[r2SCAN+rVV10] (110)-oriented germanium in which every top surface atom carries one H atom, etch step (*Ge)(*GeH)2GeF + H2O(g) → (*Ge)(*GeH)GeF(OH) + *GeH2 (H2O breaking the Ge-Ge chain bond), in-plane cell area of 1.36 nm²: barrier ZPE correction (referenced to the adsorbed initial state) = -0.14 eV, ΔE_ZPE of the transition state vs. separated reactants = -0.07 eV, change in zero-point energy upon adsorption, before reaction = 0.07 eV, vibrational zero-point correction to the product energy with respect to the infinitely separated reactants = 0.00 eV
[r2SCAN+rVV10] chlorine-passivated Si(100)-2×1 surface with one chlorine atom on each dimer atom, etch step (*Si)2(*SiCl)SiCl + H2O(g) → (*Si)2SiCl(OH) + *SiHCl (H2O breaking the Si-Si dimer bond), in-plane cell area of 1.18 nm²: barrier ZPE correction (referenced to the adsorbed initial state) = -0.10 eV, ΔE_ZPE of the transition state vs. separated reactants = -0.03 eV, change in zero-point energy upon adsorption, before reaction = 0.07 eV, vibrational zero-point correction to the product energy with respect to the infinitely separated reactants = 0.02 eV